First-principles data

We ran PBE0-D3(BJ)//ωB97X-D3(BJ) on the reaction C3F3(g) + e⁻ → CF2(g) + C2F⁻(g) (parent molecule: trifluoropropargyl radical) (remark: not checked against measurements) and found that its reaction threshold energy from thermochemistry at 0 K is 1.40 eV.

When GaN (P63mc) with Si on 1.39% of the Ga sites (6.1×10²⁰ cm⁻³) (periodic array of neutral dopants, at the undoped r2SCAN lattice, no spin-orbit coupling) is calculated with TASK on r2SCAN geometries (remark: not checked against measurements), the relative band velocity at EF (doped/undoped, with the dopant-array band-folding correction) is 1, the unfolded spectral weight at the Fermi level is 99 %, the Si-derived fraction of the band at the Fermi level EF is 0.3 % and the wavefunction weight of the undoped band on the replaced atom at kF is 0.5 %.

We ran DFT-r2SCAN on carbon at the oxygen position adjacent to aluminum at the zirconium position (CO–AlZr) in monoclinic zirconia (space group P21/c) (charge +3, at a 3-fold site of O, C1 symmetry, atom: the defect's Al, with 4 O and 1 C as neighbours) and found that its highest local vibrational mode (LVM) frequency with only this atom allowed to move is 569 cm⁻¹, its middle principal Einstein frequency of the atom with the rest of the lattice held fixed is 450 cm⁻¹ and its Einstein wavenumber along the softest principal axis (all other atoms fixed) is 398 cm⁻¹.

We ran RPBE//rev-vdW-DF2 on the NH2 adlayer on the Si-terminated C49-TiSi2(021) surface (a < c < b) (1.36 nm² surface supercell) (remark: not checked against measurements; the surface itself rearranges; lies above a mixture of thinner and denser layers in rev-vdW-DF2) and found that its mean reaction energy per adsorbate for forming the adlayer from NH3(g) and H2(g), at 8.8 nm⁻² is -0.19 eV.

We ran r2SCAN+rVV10 on iron at the molybdenum position (FeMo) in rhombohedral molybdenum disulfide and found that its unpaired electron number in the q = +1 state is 1, its unpaired electron number in the q = -1 state is 3, its unpaired electron number in the q = -2 state is 4, its local magnetic moment on the Fe atom in charge state +1, within its PAW sphere is 0.94 μB, its local magnetic moment on the Fe atom in charge state -1, within its PAW sphere is 1.94 μB and its local magnetic moment on the Fe atom in charge state -2, within its PAW sphere is 2.73 μB.

When the gas-phase dissociation HfMe(NMe2) → Hf(NMe2) + CH3 is calculated with CCSD(T)//ωB97X-D3(BJ) (remark: not checked against measurements; the spin-orbit correction may lower a closed shell slightly too much), the BDE at 0 K is 3.05 eV.

When the reaction Cu(hfac)(vtms)* → Cu(CF3C(O)CC(CF3)O)(vtms)* + H* on Al-terminated θ-CuAl2(001) precovered with 15.9 Al per nm² (1.83 nm² cell, hfac: hexafluoroacetylacetonate, vtms: vinyltrimethylsilane, SiC5H12) is calculated with harmonic transition-state theory on r2SCAN+rVV10//rev-vdW-DF2 (remark: the same calculation in rev-vdW-DF2 missed its lab check on clean surfaces' barriers; the surface itself rearranges; a bond is so stretched that an adsorbate may be little more than its pieces; an adsorbed state may be short-lived; it may split as it lands; the barrier may be far too high, as the path may not begin at the reactant's lowest pose; may be too fast, as any rise to the separated fragments isn't counted), the log10(k1/s⁻¹), forward step, T = 200 °C is -13.4, the log10(k1/s⁻¹), forward step, T = 300 °C is -8.6 and the log10(k1/s⁻¹), forward step, T = 400 °C is -5.2.

We ran r2SCAN with HSE06 band edges on molybdenum at the gallium position (MoGa) in ordered Ga0.125Al0.875N (space group Cm) (atomically ordered alloy) (remark: less sure for a partly filled d or f shell; the host's gap may be too narrow) and found that its double donor level (2+/+) above Ev is 1.74 eV, its double donor level (2+/+) below Ec is 3.49 eV, its donor level (+/0) above Ev is 3.91 eV, its donor level (+/0) below Ec is 1.32 eV, its acceptor level (0/−) above Ev is 4.31 eV and its acceptor level (0/−) below Ec is 0.92 eV.

We ran scalar-relativistic PBE0 on the isolated neutral Fe–Os diatomic system (lowest electronic state found, head-on collision, vs. center-of-mass energy) (remark: not checked against measurements) and found that its apsis of the collision at 300 eV is 0.848 angstrom, its apsis of the collision at 1000 eV is 0.643 angstrom and its apsis of the collision at 3000 eV is 0.4668 angstrom.

When a single O adatom on Al(111) is calculated with DFT-PBEsol (remark: the same calculation in r2SCAN+rVV10 missed its lab check on barriers), the lowest-barrier direction's hop activation energy is 0.796 eV.

We ran rev-vdW-DF2 on CCH2CHC(ads) on Ru(0001) (remark: this method missed its lab check) and found that its ΔE_form (ref. CH4(g) and H2(g)) is 3.17 eV.

When an In atom (neighbours O at 2.07, 2.12, 2.18 and 2.34 Å; nearest metal Ga at 3.28 Å; 2.12 Å from the defect) with the most spin in its sphere at an O vacancy holding one H (charge 0; as H on metal; the missing O was bonded to 4 In; nearest metals In at 2.1 Å, In at 2.2 Å, In at 2.6 Å, In at 2.7 Å and Ga at 3.6 Å) in reduced-density amorphous InGaZnO4 (ρ = 5.53 g cm⁻³) is calculated with HSE06 on r2SCAN geometries (remark: a learned potential made the glass; this form is never the stable one in HSE06), the spin-up minus spin-down s-electron count in the atomic PAW sphere is 0.104 electrons, the spin-up minus spin-down p occupancy of the atom's PAW sphere is 0.084 electrons and the d-projected spin population within the atomic PAW sphere is 0.009 electrons.

When the XeF2 adsorption complex on an amorphous SiO2 surface carrying Si-CH3 groups (4.1 groups/nm²) (coverage 0.69 per nm², reacted: split into Xe (unbound), CH3F (with CH3 from the surface, unbound) and F (on Si), 2 Xe-F bonds opened) is calculated with r2SCAN+rVV10 (remark: not checked against measurements; one small patch, and a learned potential made the glass; other products may be lower), the reactive chemisorption energy, gas-phase reference (negative = exothermic) is -6.41 eV.

When Br atom loss from gas-phase SiHBr⁻ to give SiH⁻ is calculated with ωB97M-V//ωB97X-D3(BJ) (remark: not checked against measurements), the 0 K dissociation energy is 3.82 eV.

We ran DFT (LDA) on ZrO2:Y (Pca2₁, Y on 12.5% of cation sites, 3.12% of O sites vacant for charge balance), dopants filling adjacent (010) cation planes in turn (Zr28Y4O62 supercell, zero stress) (remark: the polar phase is strongly distorted) and found that its a lattice parameter is 5.182 angstrom, its b-axis length is 5.077 angstrom and its unit-cell edge c is 5.072 angstrom.

We ran PBE0-D3(BJ)//ωB97X-D3(BJ) on gas-phase HfF2(NH3) fragmentation yielding HfF2 and NH3 (remark: not checked against measurements; the spin-orbit correction may lower a closed shell slightly too much) and found that its BDE at 0 K is 0.94 eV.